Computed values

## MgHgZn2Te4 (P-4m2)
HSE06 results
cell parameter a: 4.467 Å
unit-cell parameter c: 12.71 Å
crystal density: 5.670 g/cm3
mean distance to the closest neighbouring atom: 2.711 Å

## SrIn2O4 (Fd-3m)
r²SCAN results
cell parameter a: 9.470 Å
crystal density: 5.963 g/cm3
mean distance to the closest neighbouring atom: 2.229 Å

## MgAlIn2 (I-4m2), +1.5% biaxial strain in the (001) plane
r²SCAN results
cell parameter a: 4.433 Å
unit-cell parameter c: 9.098 Å
crystal density: 5.219 g/cm3
mean distance to the closest neighbouring atom: 3.134 Å
minimum first-shell distance around Mg: 3.134 Å
distance from Mg to its farthest first-shell neighbor: 3.176 Å

## Sr3Ag2Zn (P2/m)
r²SCAN results
cell parameter a: 5.491 Å
b lattice parameter: 3.878 Å
unit-cell parameter c: 8.745 Å
crystal density: 5.103 g/cm3
mean distance to the closest neighbouring atom: 3.360 Å
mean bond length at the Sr site for 8-fold coordination: 3.372 Å

## AgAuS (No. 11), +1% biaxial strain in the (100) plane
r2SCAN+D3(BJ) results
cell parameter a: 4.067 Å
b lattice parameter: 6.017 Å
unit-cell parameter c: 5.805 Å
crystal density: 8.476 g/cm3
mean distance to the closest neighbouring atom: 2.400 Å
minimum first-shell distance around Ag: 2.520 Å
experiment: unstrained AgAuS (petrovskaite): density 9.44 g/cm³ (X-ray density)

## Na₂CsNbO₄ (No. 121), -1% biaxial strain in the (001) plane
r²SCAN results
cell parameter a: 5.947 Å
unit-cell parameter c: 8.022 Å
crystal density: 3.930 g/cm3
mean distance to the closest neighbouring atom: 2.118 Å
minimum first-shell distance around O: 1.856 Å
distance from O to its farthest first-shell neighbor: 1.856 Å

## Ta₄ZrNbW₂Co₄ (No. 38)
r²SCAN results
cell parameter a: 4.959 Å
b lattice parameter: 8.677 Å
unit-cell parameter c: 8.504 Å
crystal density: 13.72 g/cm3
mean distance to the closest neighbouring atom: 2.548 Å
minimum first-shell distance around Nb: 2.604 Å

## Ba₂ZrTiO₆ (No. 225), +0.75% uniaxial strain along [111]
r²SCAN results
cell parameter a: 8.201 Å
crystal density: 6.138 g/cm3
mean distance to the closest neighbouring atom: 2.183 Å
minimum first-shell distance around Zr: 2.110 Å
distance from Zr to its farthest first-shell neighbor: 2.110 Å
average strain perpendicular to the loading direction: -0.179 %